First-principles data

Task: estimate the LAK result for In3ScN4 [Pm-3m, no. 221].
Answer: formation energy referenced to the Fm-3m phases of ScN and InN 46.65 meV atom⁻¹

Q: What does PBEsol give for ScInN2 [P4/mmm] (remark: doubtful: it includes the strain energy of another functional's geometry)?
A: The formation energy referenced to the Fm-3m phases of ScN and InN is 76.65 meV atom⁻¹.